With DFT-r2SCAN, we obtain for the lanthanum vanadium selenide LaVSe$_3$ (Pnma, orthorhombic) a bulk modulus B of 76 GPa.

Calculations on the cesium lithium rhodium chloride Cs$_2$LiRhCl$_6$ (P$\bar{3}$m1, trigonal) with r²SCAN+rVV10 yield a number of 5p electrons per cesium atom in filled states of 6.0, a centre of gravity of the occupied Cs 5p states with respect to the top of the valence band of -6.75 eV, a number of 4d electrons per rhodium atom in filled states of 7.6, a centre of gravity of the occupied Rh 4d states with respect to the top of the valence band of -2.01 eV, a number of 3p electrons per chlorine atom in filled states of 5.5 and a centre of gravity of the occupied Cl 3p states with respect to the top of the valence band of -2.37 eV.

With r²SCAN+U+rVV10, we obtain for CsCoCl3 (P63/mmc) an effective mass of electrons of 47.00 m₀.

With r²SCAN+U+rVV10, we obtain for Tl2VI2Br4 (Immm) an effective mass of electrons of 8.90 m₀.

With r²SCAN+U, we obtain for the strontium cobalt oxide Sr$_6$Co$_5$O$_{15}$ (C2, monoclinic) a magnetization of 0.036 T.

Calculations on La$_2$Mg$_3$Al intermetallic (R$\bar{3}$m, rhombohedral) with DFT-r2SCAN yield a closest Mg–Mg contact distance of 2.99 angstrom, a minimum Mg–Al interatomic distance of 3.09 angstrom and a minimum La–Al interatomic distance of 3.49 angstrom.

With DFT-r2SCAN, we obtain for SrCu$_2$Au$_{10}$ intermetallic (Fmmm, orthorhombic) a heat of formation of -0.23 eV atom⁻¹.

With DFT-r2SCAN, we obtain for Zr$_2$RhZn intermetallic (P4/mmm, tetragonal) an imaginary dielectric function ε$_2$ (interband only) at 3 eV of 10 and an imaginary dielectric function ε$_2$ (interband only) at 5 eV of 9.2.

Calculations on TaIr$_2$Zn intermetallic (I4/mmm, tetragonal) with DFT-r2SCAN yield a N(E$_F$) of 0.25 per eV per atom.

With r²SCAN+U, we obtain for Li2CuNiF6 (P21/c) an average atomic basin volume of lithium from Bader analysis of 3.1 Å³, an average atomic basin volume of copper from Bader analysis of 9.0 Å³, an average atomic basin volume of nickel from Bader analysis of 8.7 Å³ and an average atomic basin volume of fluorine from Bader analysis of 12.7 Å³.

With DFT-r2SCAN, we obtain for NiCuSn4 (P4/mmm) a number of 5p electrons per tin atom in filled states of 2.6 and an occupied Sn 5p band center relative to the Fermi level of -3.85 eV.

Calculations on Ca3Mg9Rh2 (Immm) with DFT-r2SCAN yield a calcium 3d density of states at the Fermi energy per eV per calcium atom of 0.60 and a rhodium 4d density of states at the Fermi energy per eV per rhodium atom of 0.43.

With DFT-HSE06, we obtain for CsGa3S5 (P21/c) a calculated minimum vertical gap between the valence and conduction bands of 4.01 eV and a calculated E$_g$^SOC of 4.01 eV.

With r²SCAN+rVV10, we obtain for La$_6$GeSb$_5$ (C2/m, monoclinic) an intraband plasma frequency of 2.48 eV, a v$_F$,rms of 3.80 ×10⁵ m/s, a bulk resistivity × electron mean free path of 33.0 ×10⁻¹⁶ Ω m², a lowest free-carrier plasma energy of 2.43 eV, a maximum Drude plasma frequency of 2.55 eV and a ρ$_{0λ}$ along the best axis of 31.0 ×10⁻¹⁶ Ω m².

Calculations on C$_{13}$H$_{16}$O$_4$ (P2$_1$, monoclinic) with r²SCAN+rVV10 shifted to the HSE06 gap yield a refractive index n along [010] at λ = 589 nm of 1.60, a refractive index at 589 nm at 44° to the c axis of 1.66 and a refractive index at 589 nm in a direction 38° from the a axis of 1.73.

Calculations on MgAuZn2 (Cmcm) with DFT-r2SCAN yield a L* of 91, a redness (a*) of -3, a b* coordinate in CIELAB colour space of 2 and a CIELAB chroma C* of 3.

Calculations on the actinium aluminum hydride AcAlH$_6$ (R$\bar{3}$m, rhombohedral) with DFT-HSE06 yield a calculated bandgap energy of 3.52 eV.

Calculations on Ba2Au3ZnGa4 (P-4m2) with DFT-r2SCAN yield a volume-normalized absorption cross section of a small nanosphere in water (400–700 nm) of 22 μm²/μm³ and a volume-normalized absorption cross section of a small nanosphere in water (700–1350 nm) of 5.5 μm²/μm³.

Calculations on C13H19N3S2 (P-1) with r²SCAN+rVV10 shifted to the HSE06 gap yield a calculated absorption onset relative to the band gap of 0.07 eV, a threshold energy for direct absorption of 10 per micrometer of 2.72 eV, an α$_{dir}$(589 nm) of 0.00 per μm and an ideal PCE at 0.5 μm absorber thickness (direct transitions only) of 6.6 %.

With DFT-r2SCAN, we obtain for Ca$_3$Zn$_9$Al$_2$ intermetallic (Immm, orthorhombic) (remark: metallic, and in good metals electrons carry most of the heat) a Pugh ratio (K/G) of 1.86, a longitudinal sound velocity v$_L$ of 4.69 km s⁻¹, a S-wave velocity V$_S$ of 2.62 km s⁻¹, an average acoustic velocity of 2.92 km s⁻¹, a θ$_D$ of 330 K and a theoretical minimum κ$_L$ of 0.80 W/m·K.

With r²SCAN+rVV10, we obtain for C$_6$H$_{13}$Cl$_2$NO$_5$ (P2$_1$, monoclinic) a hole effective mass along b of 45 m₀.

With r²SCAN+rVV10 shifted to the HSE06 gap, we obtain for Au$_4$AtCl$_3$ (Cmm2, orthorhombic) a refractive index for 589 nm light polarised parallel to the a-axis of 2.70, a refractive index n along [010] at λ = 589 nm of 2.67 and a n$_c$(589 nm) of 2.52.

Calculations on cubic Mn4Cu3DyO12 (Im-3) with r²SCAN+U yield a Cu site magnetic moment without 4f moments of -0.64 Bohr magnetons, a Mn site magnetic moment without 4f moments of 2.88 Bohr magnetons and an O site magnetic moment without 4f moments of -0.10 Bohr magnetons.

With DFT-r2SCAN, we obtain for the zirconium manganese germanide ZrMn$_6$Ge$_6$ (P6/mmm, hexagonal) a bulk modulus B of 144 GPa.